Within r²SCAN, Sc5RuAu4 (P4/mmm) is found to have a lattice constant a of 3.320 Å and a lattice constant c of 17.00 Å.
Within LDA, the (100) Li2WO4-IV surface (9.8 Å slab) is found to have a calculated smallest direct gap of 3.724 eV.
Within rev-vdW-DF2, a neutral missing selenium atom (site 3 of 7) in TaW3SSe7 (Cm, no. 8) (24-atom simulation cell) is found to have a density of states within about 0.4 eV of the Fermi level of 0.152 states/eV per atom.
Sulfur incorporated on the tellurium sublattice in Sc4CuTe (P21/m, no. 11) (1 out of 4) was studied in LDA (remark: doubtful: it includes the strain energy of another functional's geometry), where its substitution energy equals -1.0 eV.
Carbon incorporated on the nitrogen sublattice (site 2 of 3) in Ca2MoN3 (P-1, no. 2) (1 out of 18) was studied in r2SCAN+rVV10 (remark: doubtful: it includes the strain energy of another functional's geometry), where its substitution energy equals 2.3 eV.
Within r²SCAN, RuCo2Ag (P3m1, no. 156) is found to have a volume of 13 Å³ per atom.
Within vdW-DF, SrBi2O6 (P-31m, no. 162) is found to have a calculated band gap of 1.3 eV. Measurements on SrBi2O6 (P-31m) find an optical gap of 2.0 eV (diffuse reflectance).
Within r²SCAN, Au5Cu3 (Cmmm, no. 65) is found to have a density of states within about 0.4 eV of the Fermi level of 0.275 states/eV per atom.
Arsenic incorporated on the phosphorus sublattice (4-fold site) in BaCu2P2 (Cmme, no. 67) (1 out of 12) was studied in vdW-DF2 (remark: doubtful: it includes the strain energy of another functional's geometry), where its substitution energy equals 0.0 eV.
The (11-20) surface of In5NAs3Sb (R3m) (6.3 Å film) was studied in HSE, where its ionization energy equals 5.4 eV.
Within r²SCAN, the (100) Cu8In surface (I4/mmm, no. 139) (15.5 Å slab) is found to have a work function of 4.3 eV.
Within rev-vdW-DF2, Sn4PtS3Se7 (Cm) (remark: doubtful: differences from other cells or methods may come from unequal k-meshes, smearings or other settings) is found to have an electron effective mass of 0.66 electron masses.
Within r²SCAN, Cu5Al2Ga (Fmmm, no. 69) is found to have a calculated band gap of 0.0 eV.
the (010) Sc6Sb5Se surface (C2/m, no. 12) (12.2 Å slab) was studied in SOGGA, where its density of states within about 0.2 eV of the Fermi level equals 0.462 states/eV per atom.
Zr2TiSnS8 (P2/m) was studied in rVV10, where its density of states within about 0.4 eV of the Fermi level equals 0.163 states/eV per atom.
Pb substituting for Tl (site 1 of 2) in FrTl3I4 (Cmmm) (1 in 12) was studied in HSE, where its calculated widest gap near the Fermi level equals 3.197 eV and its calculated gap between filled and empty levels equals 0.000 eV.
Within r²SCAN, the (11-20) Hg2ZnTe3 surface (P3m1, no. 156) (6.7 Å slab) is found to have a surface energy of 0.2 J/m².
tistarite (Ti2O3) was studied in HSEsol (remark: doubtful), where its calculated band gap equals 1.0 eV. Experimentally, Ti2O3 (R-3c) has a band gap of 0.1 eV (α, approximate value).
Within GGA-PBEsol, the (11-20) SrCuGe surface (P-6m2, no. 187) (12.5 Å slab) (remark: doubtful) is found to have a density of states within about 0.2 eV of the Fermi level of 0.532 states/eV per atom.
Mo3CAs (Cmcm, no. 63) was studied in r²SCAN, where its volume equals 14 Å³ per atom.
Within MEAM (force field), MnFe8 (I4/mmm, no. 139) is found to have a volume of 12 Å³ per atom.
Within HSE, a (010)-oriented slab of SiS2 (~12 Å thick) is found to have a calculated smallest direct gap of 3.655 eV.
Within r²SCAN, Zn substituting for Al (site 1 of 3) in Pd13Al9 (P-3m1) (1 in 18) is found to have a density of states within about 0.4 eV of the Fermi level of 0.307 states/eV per atom.
Within optPBE-vdW, Co4Pd (R-3m, no. 166) is found to have a magnetic moment of 1.4 μB per atom.
NaGeP (P63mc, no. 186) was studied in r2SCAN-L, where its electron effective mass equals 0.29 electron masses.
AgAuS2 (C2/m, no. 12) was studied in r²SCAN, where its formation energy equals -0.1 eV per atom.
LaAu4Ga3 (P4/mmm, no. 123) was studied in r²SCAN, where its lattice constant a equals 4.496 Å and its lattice constant c equals 7.967 Å.
Within vdW-DF2, FeCo3Pd2 (P3m1, no. 156) is found to have a magnetic moment of 1.3 μB per atom.
A two-dimensional (2D) nanosheet of AgC4N3 (Ima2, no. 46) (2-layer slab) was studied in r2SCAN+D3(BJ), where its electron affinity equals 2.6 eV.
The (100) surface of CaCuAl (I4/mmm) (8.6 Å film) was studied in HSE, where its work function equals 3.3 eV.
A (001)-oriented slab of LaIrGe2 (thickness ≈ 9 Å, Pt substituted for the outermost Ir) was studied in GGA-PBEsol, where its density of states within about 0.2 eV of the Fermi level equals 0.470 states/eV per atom.
Within GGA-PBEsol, the (110) VGeO4 surface (I41md, no. 109) (4.4 Å slab) is found to have a work function of 5.5 eV.